Computed values

When MoReTe<sub>4</sub> (space group C2/m) (-1.2% uniaxial strain along [010]) is calculated with optB88-vdW, the calculated electronic band gap is 0.00 eV.
When GeN<sub>8</sub>Si<sub>2</sub>Sn<sub>3</sub> (space group Pm) (-0.8% biaxial strain in the (010) plane) is calculated with PBE+D3(BJ), the electron band mass is 0.25 m0.